BaTm2UO7 (No. 63), temperature: 300; Boltzmann equation in PET-OMat, on a structure that the potential relaxed and DFT didn't; average fractional linewidth Γ/ω at room temperature from the phonon BTE with an ML potential: 22.6 %
Cs4LuSc3O8 (No. 19), temperature: 300; Boltzmann equation in PET-MAD, on a structure that the potential relaxed and DFT didn't; average fractional linewidth Γ/ω at room temperature from the phonon BTE with an ML potential: 12.7 %
LiLuC2O6 (No. 148), temperature: 300; Boltzmann equation in PET-MAD, on a structure that the potential relaxed and DFT didn't; average fractional linewidth Γ/ω at room temperature from the phonon BTE with an ML potential: 8.7 %
NaLiBeF4 (No. 148), temperature: 300; Boltzmann equation in PET-MAD, on a structure that the potential relaxed and DFT didn't; average fractional linewidth Γ/ω at room temperature from the phonon BTE with an ML potential: 8.5 %
LiIrS2 (R-3m), temperature: 300; Boltzmann equation in PET-MAD, on a structure that the potential relaxed and DFT didn't; average fractional linewidth Γ/ω at room temperature from the phonon BTE with an ML potential: 10.3 %
AgNdTe2 (No. 62), temperature: 300; Boltzmann equation in PET-OMat, on a structure that the potential relaxed and DFT didn't; average fractional linewidth Γ/ω at room temperature from the phonon BTE with an ML potential: 14.5 %
AgSrLaBr6 (No. 174), temperature: 300; Boltzmann equation in PET-MAD, on a structure that the potential relaxed and DFT didn't; average fractional linewidth Γ/ω at room temperature from the phonon BTE with an ML potential: 8.0 %
Cs2Zn10P3Cl13 (No. 8), temperature: 300; Boltzmann equation in PET-MAD, on a structure that the potential relaxed and DFT didn't; average fractional linewidth Γ/ω at room temperature from the phonon BTE with an ML potential: 10.4 %